First-principles data

At the RPBE level, a (110)-oriented surface of α-W shows a hydrogen adsorption energy calculated with the RPBE functional of -0.61 eV, a RPBE E_ad(OH) of -0.794 eV and a RPBE ΔΔE_ads (H − OH) of 0.19 eV.

According to DFT (r2SCAN), Ga2Ir3Ba [P6/mmm] has a cell volume per atom of 18.4 Å^3/atom.

At the DFT (r2SCAN) level, NbLi7O6 [R3] shows an E_f of -2.32 eV atom⁻¹.

According to DFT (r2SCAN), RuMnAs2 [P2_1/m] has a mass density of 7.88 g/cm³, an energy above the convex hull of competing phases of 57 meV per atom, a cohesive energy per atom of 4.19 eV atom⁻¹ and a density of states at the Fermi level of 0.31 per eV per atom.

According to DFT (r2SCAN), InAg5Ca12 [Immm] has a cell volume per atom of 31.3 Å^3/atom.

According to hybrid DFT (HSE06), AlTaO4 [Pbcn] has a calculated band gap of 5.02 eV.

According to r²SCAN+rVV10, Ta2SrKO6 [P4/mmm] has an E_f of -3.14 eV atom⁻¹.

At the hybrid DFT (HSE06) level, SnBeCu2Te4 [I-4] shows a cell volume per atom of 27.2 Å^3/atom.

At the RPBE level, a (21-30)-oriented surface of niggliite (SnPt) shows an electron work function of 4.39 eV.

According to DFT (r2SCAN), La3AgN [Pnma] has a shear modulus of 25 GPa and an E-modulus of 68 GPa.

At the DFT (r2SCAN) level, Sn2In5Pt2Gd [I-4m2] (elements: metals) shows a lowest energy change on exchanging the positions of two dissimilar atoms of -0.01 eV.

According to the study of a defect (r²SCAN, against HSE06's band edges, with one trapped carrier's self-interaction removed), a Cu_Cd center in Be2CdSe3 [Fdd2] has a ΔH_f of the defect at E_F = E_VBM + E_g/2 in its most favorable growth limit of -0.33 eV and a formation energy of the defect on its preferred site (Fermi level at midgap, most favourable chemical potentials) of -0.33 eV.